Calculated properties

Crystal  Space group  System  Method  Remark  Result
(001)-oriented Co4LaB4 surface  P4_2/n  7.5 Å film  DFT-PBEsol  -  surface energy per unit area 2.63 J/m2
NaBH4  P42/nmc  Zn substituting for B, 1 in 8  DFT-PBEsol  -  substitution energy E_sub 4.35 eV
VNbO4  C2/m  (110) surface, 3.7 Å film  PBEsol+SOC  -  magnetic moment per atom 0.33 μB per atom
LiFeO3  R-3  neutral H interstitial, 40-atom cell  HSE12s  doubtful  computed largest energy gap near the Fermi level 2.067 eV
GaAg3Mg4  P4/mmm  -  SOGGA11  doubtful  electronic DOS in a window of about ±0.4 eV centered on the Fermi energy 0.301 states/eV per atom
AlInCu2S2Se2  C2  As_Se center, 1 in 10  r2SCAN+rVV10  -  total spin magnetic moment of the cell 0.926 μ_B; maximum site-projected spin moment 0.142 μ_B
(001)-oriented SnSrRb2Te4 surface  I-42m  19.9 Å film  PBEsol+D3(BJ)  -  valence band maximum below the vacuum level 5.02 eV
ordered Cd0.5Hg0.5S  R-3m  Au_Hg center, 1 in 7  DFT (LDA)  doubtful  total spin magnetic moment of the cell 0.000 μ_B; maximum site-projected spin moment 0.000 μ_B
Sr2Mg2GaSn  Pmc21  -  DFT-r2SCAN  -  formation enthalpy -0.50 eV/atom
(100)-oriented orthorhombic perovskite OsNaO3 surface  -  5.4 Å film  DFT-HSE06  doubtful: it includes the strain energy of another functional's geometry  surface energy per unit area 1.01 J/m2
RbAgH2Br4  I222  (010) surface, 8.1 Å film  PET-OMat-S (machine-learned potential)  doubtful: the cells may differ in a second way, such as a distortion that only some of them made, so their differences needn't come from the stated change  surface energy per unit area 0.01 J/m2
In3Sc2YN6  P4/mmm  neutral V_In center (site 2 of 2), 48-atom cell  DFT-PBEsol  doubtful: the moment doesn't fit the electron count, so bands are partly filled on this k-mesh  total spin magnetic moment of the cell 1.437 μ_B; maximum site-projected spin moment 0.142 μ_B